[OFR2] Zr4BN3 (space group Pm-3m, no. 221), 8 GPa: V/N = 12.1 Å^3/atom
[TASK] AuSb3O6 (space group P2/m, no. 10): electron effective mass = 0.98 m_e
[DFT-LDA] C6H18B3Cl6N3Pb3 (space group R3c, no. 161) (remark: doubtful): hole eff. mass (directional harmonic avg.) = 1.639 m_e
[DD-r2SCANH] SiCl4 (tetrachlorosilane) (space group I-43m, no. 217), 1 GPa (remark: doubtful: the result may owe much to the strain of another method's geometry): reflectance at 589 nm = 4.612 %, refractive index at a wavelength of 589 nm = 1.547, refractive index at a wavelength of 193 nm = 1.647